Calculated properties

## a Si dangling bond (backed by three N) with added NH2 near the interface of Si3N4 on the polar faces of GaN, 1.0 Å into the amorphous Si3N4 from interface 2, the N face, (000-1), of GaN against Si3N4
HISS results
remark: one site in one model; the site was built around H, so may be tight; a lower structure may be missing; not checked against measurements
energy of the passivation reaction with N2 and H2 molecules as atom reservoirs, Fermi level at the mid-gap of GaN, exothermic < 0: -1.75 eV
defect passivation reaction energy from NH3 evolving 1/2 H2, exothermic negative, EF at midgap of GaN: -0.52 eV

## an S vacancy with added NH near the interface of amorphous HfO2 on monolayer WS2, 1.5 Å into the monolayer WS2 from interface 1
HISS results
remark: one site in one model; the passivant doesn't stay bonded at the defect; includes a wider rearrangement of the stack; not checked against measurements
passivation reaction energy (negative if exothermic) exchanging atoms with N2 molecules and H2 molecules (Fermi level at mid-gap of monolayer WS2): -3.44 eV
passivation reaction energy (negative if exothermic) from NH3, releasing H2 (Fermi level at mid-gap of monolayer WS2): -2.21 eV

## Si_2O≡Si• dangling bond with added NH2, near the HfO2/Si(001) interface, 0.6 Å inside the Si from interface 2, where its bottom (001) surface meets HfO2
HSE06 results
remark: one site in one model; the site was built around H, so may be tight; a lower structure may be missing; the passivant also bonds to other atoms; its depth differs with its charge; not checked against measurements
passivation ΔE referenced to molecular N2 and H2, midgap Fermi level of Si, negative if exothermic: -2.71 eV
ΔE_rxn for passivation (NH3 in, 1/2 H2 out, EF at Si midgap, neg. = exothermic): -1.60 eV

## V_O+NH near the interface of amorphous HfO2 on amorphous InGaZn4O7, 0.2 Å from interface 1 on the amorphous HfO2 side
HSE06 results
remark: one site in one model; the defect moves or rebonds away from this site; a lower structure may be missing; the passivant doesn't stay bonded at the defect; includes a wider rearrangement of the stack; not checked against measurements
passivation reaction energy (negative if exothermic) exchanging atoms with N2 molecules and H2 molecules, Fermi level at mid-gap of amorphous InGaZn4O7: 1.46 eV